r2SCAN meta-GGA run on HfTa2N (hafnium tantalum nitride) (space group P4/nmm, #129), S interstitial (remark: with one N atom pushed out of its site, sensitive to the k-mesh, with the framework broken) finished: binding energy of one added S atom = 0.99 eV
r2SCAN meta-GGA run on Ti-Cu compound Ti3Cu2 (space group I4/mmm, #139), S interstitial finished: binding energy of one added S atom = 2.55 eV, volume that one added S atom takes up = 19.0 Å³, change of the cell's net moment with one S atom added = 0.40 μB
r2SCAN meta-GGA run on ditungsten trinitride (space group Cm, #8), S interstitial finished: binding energy of one added S atom = -4.48 eV, volume that one added S atom takes up = 15.9 Å³, change of the cell's net moment with one S atom added = 0.00 μB
r2SCAN meta-GGA run on MnFe4Si3 (manganese iron silicide) (space group Amm2, #38), S interstitial finished: binding energy of one added S atom = -0.85 eV, volume that one added S atom takes up = 4.1 Å³, change of the cell's net moment with one S atom added = -5.83 μB